Calculated properties

compound, symmetry, experiment, method, ΔE_f [eV atom⁻¹]
Ag2BaGeS4, I-42m, -, r2SCAN+rVV10, -0.93
BaPb(BO3)2, "R-3, No. 148", -, r2SCAN+rVV10, -2.37
(HPOF2)(PF3), "P21/m, No. 11", -, r2SCAN+rVV10, -2.22
Li2Ca4Si2O, "I4/mmm, No. 139", -, DFT-r2SCAN, -1.08
Li3MnH5, "P4/mbm, No. 127", -, DFT-r2SCAN, -0.26
α-gallium phosphate, "P3121, No. 152", formation enthalpy -1413 kJ/mol (trigonal), DFT-HSE06, -2.25
β-Fe2O(PO4), -, -, r2SCANh, -2.12
Li2HgSc2Te5, "R3m, No. 160", -, r2SCAN+rVV10, -1.11
Li3SBr, "R3c, No. 161", -, DFT-r2SCAN, -1.53
WBO4, I41/amd, -, DFT-r2SCAN, -2.27
ClF, P21/c, -, r2SCAN+rVV10, -0.49
Ba2CrRuO6, "P63mc, No. 186", -, DFT-r2SCAN, -2.42